With GGA-PBEsol, we obtain for the band of the Ge-Cl stretch of Cl bonded to Ge (8 modes per cell) on Cl/Ge(100)-(2×1) at 1 ML coverage (one Cl on each dimerized Ge) (supercell cross-section 1.3 nm²) an intensity-weighted mean harmonic frequency of 407 cm-1.
With r2SCAN+rVV10, we obtain for the band of the O-H stretch of weakly hydrogen-bonded OH bonded to Si (one mode per cell) at the reacting site before the step Zn-O-H* + Hf(NMe2)4 → Zn-O-Hf(NMe2)3* + HNMe2 (earlier: ZnMe2 binds at O-H and loses Me as CH4, then H2O replaces the grafted group's Me with OH, releasing CH4) on low-cristobalite SiO2(101) (single-silanol coverage: 4.9 nm⁻²) (supercell cross-section 1.6 nm²) (remark: such values missed their lab check in r2SCAN+rVV10) a harmonic wavenumber of 3703 cm-1 and a harmonic frequency with H replaced by D of 2697 cm-1.
Calculations on the band of the Al-C stretch of CH3 bonded to Al (one mode per cell) at the reacting site before the step AlMe2* → AlMe* + Me* (earlier: AlMe3 monomer dissociates at its bond to Me) on bare amorphous InGaZnO4 (1.2 nm² cell) with rev-vdW-DF2 (remark: such values missed their lab check in r2SCAN+rVV10; one small patch, and a learned potential made the glass) yield a harmonic wavenumber of 546 cm-1.
With r2SCAN+rVV10, we obtain for the band of the antisymmetric Hf-Cl stretch of Cl bonded to Hf (mixed with the skeletal bend at Ga bonded to four N; one mode per cell) at the reacting site after the step N-H* + HfCl4 → N-HfCl3* + HCl on GaN(10-10) with NH2 and H coadsorbed one per site on all first-layer Ga and N atoms respectively (supercell cross-section 1.0 nm²) (remark: the product may have lower forms; less sure, as it couples to atoms that were held) a harmonic wavenumber of 314 cm-1 and a harmonic frequency with H replaced by D of 304 cm-1.